Calculated properties

Zn3Li (P6_3/mmc), (0001) surface, thickness t = 8.6 Å by PBEsol => surface energy σ 0.92 J/m2
RhCo3Si4 (R3), As substituting for Si (next to 6 Co, 1 Rh and 6 Si), 1 in 16 by PBE => unit cell dimension a 6.389 Å, lattice parameter c 7.891 Å, mean distance between the dopant and its 13 nearest neighbours 2.640 Å, lattice volume change on a per-atom basis 0.954 %
CuAgTi2 (P4mm) by PBEsol => density of states within about 0.2 eV of the Fermi energy 0.579 states/eV per atom, avg. Fermi velocity vF 3.850 10⁵ m/s, Hill shear modulus 61.74 GPa, Young's modulus E in the Hill approximation 161.4 GPa, C11 188.0 GPa, C12 112.6 GPa
RuCoSi2 (P4/mmm), (110) surface, 8.2 Å film by PET-MAD-S 1.6 (machine-learned potential) => surface energy σ 1.28 J/m2